First-principles data

Q: What does PBEsol give for Y2Sc3Rh2 (No. 12)?
A: The formation energy from the elements is -0.6 eV per atom.

Task: estimate the r2SCAN result for La2SnAs (No. 63).
Answer: bulk modulus B_0 62 GPa

Q: What does r2SCAN give for HfMoSi(1 0 1) surface (No. 62) (remark: on (101), N next to Hf and Mo, H to Mo)?
A: The r2SCAN E_act for NH3_ads dissociation is 0.68 eV and the r²SCAN transition state energy for dissociative chemisorption of NH3 is -0.694 eV.

Q: What does r²SCAN+rVV10 give for Y8C3O2 (C2/m)?
A: The formation energy from the elements is -1.3 eV per atom.

Q: What does r2SCAN give for B_{i} in Ta6Al7 (No. 166)?
A: The binding energy of a single interstitial B atom is -1.25 eV, the relaxation volume Ω_rel of an interstitial boron atom is 10.8 Å^3 and the change in the cell's net magnetic moment due to a single boron interstitial is 0.00 μ_B.

Q: What does r²SCAN+rVV10 give for hexagonal perovskite Ba5Nb4O15?
A: The bulk modulus B_0 is 128 GPa.

Q: What does r2SCAN give for CaGe2B2O8 (Pnma)?
A: The net spin moment is 0.0 μB per atom.

Task: estimate the r2SCAN result for TiRhCu2 (No. 139).
Answer: net spin moment 0.0 μB per atom